Calculations on a neutral Sb vacancy (site 1 of 4) in Al6NAsSb4 in C2 (36-atom cell, from the pure elements) with HSE06 (remark: doubtful: it includes the strain energy of another functional's geometry) yield an E_form of 2.44 eV.
With rev-vdW-DF2, we obtain for the V_Se⁰ defect (site 1 of 3) in Ge₄Se₃Te in Pm (pure-element reservoirs, 32-atom supercell) an E_form of 2.27 eV.
Calculations on the V_Br⁰ defect (site 1 of 2) in NaSr₂InBr₆ (sodium strontium indium bromide) in R3 (pure-element reservoirs, 30-atom supercell) with PET-OMat-S+D3(BJ) (machine-learned potential) yield an E_form of 3.93 eV.
Calculations on the V_Bi⁰ defect in LaBiO₃ (lanthanum bismuth oxide) in P2₁/c (pure-element reservoirs, 40-atom supercell) with MACE-MPA-0+D3(BJ) (machine-learned potential) yield an E_form of 2.62 eV.
Calculations on the Inᵢ⁰ defect in In₂Te (indium telluride) in P-3m1 (supercell size: 54 atoms, chemical potential limit: In-rich) with r²SCAN yield an E_form of 1.11 eV.
Calculations on the Mn_Pt⁰ defect (site 3 of 3) in Mn-Pt compound MnPt₅ in C2/m (supercell size: 36 atoms, chemical potential limit: Mn-rich) with MACE-MPA-0 (machine-learned potential) yield an E_form of -0.98 eV.
Calculations on the V_Si⁰ defect in ZrNiSi (zirconium nickel silicide) in Pnma (pure-element reservoirs, 24-atom supercell) with r²SCAN yield an E_form of 3.71 eV.
Calculations on a neutral Al interstitial in AgAl6 in R-3m (28-atom cell, Ag-rich) with r²SCAN yield an E_form of 4.05 eV.
With SevenNet-0 (machine-learned potential), we obtain for a neutral F interstitial in Rb2CdSnTe4 in I-42m (32-atom cell, from the pure elements) an E_form of -2.54 eV.
Calculations on a neutral Ga vacancy (next to 2 As and 2 Sb) in In2Ga3As4Sb in Cm (30-atom cell, from the pure elements) with SevenNet-0 (machine-learned potential) yield an E_form of 1.44 eV.
Calculations on a neutral Ni vacancy (13-fold site) in Ni7Cu2 in P-62m (27-atom cell, Cu-rich) with SevenNet-l3i5 (machine-learned potential) yield an E_form of 1.40 eV.
With SevenNet-0 (machine-learned potential), we obtain for a neutral Zr vacancy in MgSc2ZrO in P4/mmm (40-atom cell, from the pure elements) an E_form of 0.82 eV.
Calculations on the Sb_Cd⁰ defect in BaCaCdSb₂ (barium calcium cadmium antimonide) in Cmc2₁ (pure-element reservoirs, 30-atom supercell) with PBEsol yield an E_form of 1.54 eV.
Calculations on the Sc_La⁰ defect in La-Sc-Ga compound LaScGa₂ in Fm-3m (pure-element reservoirs, 32-atom supercell) with PBEsol yield an E_form of 0.11 eV.
Calculations on the V_Hf⁰ defect in Hf₄CuSi (hafnium copper silicide) in P4/mcc (pure-element reservoirs, 24-atom supercell) with MACE-MPA-0 (machine-learned potential) yield an E_form of 2.98 eV.
Calculations on the V_Sb⁰ defect in Zr₅Sb₃Se in P6₃/mcm (pure-element reservoirs, 36-atom supercell) with r²SCAN+SOC (remark: doubtful: it includes the strain energy of another functional's geometry) yield an E_form of 3.07 eV.
With r²SCAN, we obtain for the V_Br⁰ defect (site 6 of 6) in CsAg₃Br₆ (cesium silver bromide) in P1 (pure-element reservoirs, 30-atom supercell) an E_form of 0.49 eV.
Calculations on the Vac_Co⁰ defect in VRuCoSi₃ (vanadium ruthenium cobalt silicide) in R3m (pure-element reservoirs, 24-atom supercell) with HSE06 (remark: doubtful: it includes the strain energy of another functional's geometry) yield an E_form of 2.46 eV.
Calculations on the V_In⁰ defect (next to 1 Ag, 12 Cu and 3 In) in Ag-Cu-In compound AgCu₈In₃ in Cm (pure-element reservoirs, 36-atom supercell) with LDA (remark: doubtful: it includes the strain energy of another functional's geometry) yield an E_form of 1.36 eV.
Calculations on the V_Bi⁰ defect in BiSBr in P2₁/m (pure-element reservoirs, 24-atom supercell) with r²SCAN+D4 yield an E_form of 3.30 eV.
With HSE06, we obtain for the V_Zn⁰ defect (next to 2 Pt and 1 Zn) in Y-Pt-Zn compound Y₂PtZn₃ in Pmm2 (pure-element reservoirs, 24-atom supercell) (remark: doubtful: it includes the strain energy of another functional's geometry) an E_form of 1.22 eV.
Calculations on the Hᵢ⁰ defect in Pd-Cu-Al compound Pd₅CuAl₆ in P2/m (pure-element reservoirs, 24-atom supercell) with MACE-MPA-0 (machine-learned potential) yield an E_form of 0.82 eV.
With optPBE-vdW, we obtain for the Lu_Y⁰ defect in YLu₂TaO₇ (yttrium lutetium tantalum oxide) in Cmcm (pure-element reservoirs, 44-atom supercell) (remark: doubtful: it includes the strain energy of another functional's geometry) an E_form of 0.44 eV.
Calculations on the V_B⁰ defect (next to 1 As, 2 P and 1 Sb) in B₄PAs₂Sb in Cm (pure-element reservoirs, 48-atom supercell) with r²SCAN+D4 yield an E_form of 2.45 eV.